First-principles data

crystal, space group, system, functional, result
YNiAl2, Cmcm, -, r2SCAN+rVV10, density of states within about 0.4 eV of the Fermi level 0.417 states/eV per atom
Sr2Cu, I4/mcm, -, PET-OMat-S (machine-learned potential), elastic constant C44 5.74 GPa; Poisson's ratio (Hill average) 0.301; longitudinal speed of sound in a polycrystal 2.949 km/s; transverse speed of sound in a polycrystal 1.574 km/s; elastic Debye temperature 159.5 K
D022 VPd3, I4/mmm, "Ag substituting for Pd (site 1 of 2), 1 in 24", r²SCAN, density of states within about 0.4 eV of the Fermi level 0.808 states/eV per atom; spin polarisation near the Fermi level 40.54 %; largest spin moment on one atom 1.341 μB
GaPbIO6, P312, "(11-20) surface, 7.8 Å film", GGA-PBEsol, ionization potential 7.08 eV
Pd8AuSn2, Immm, "(001) surface, 12.0 Å film", GGA-PBEsol, density of states within about 0.2 eV of the Fermi level 0.525 states/eV per atom
BaMg5Pt2, Immm, -, PET-OMat-S (machine-learned potential), bulk modulus 42 GPa
In3Ga2PAs4, Cm, "(010) surface, 6.2 Å film", optPBE-vdW, theoretical band gap 0.51 eV
N4TaTi4, I4/m, "(100)-oriented surface, film thickness 10.0 Å", GAM, work function 2.95 eV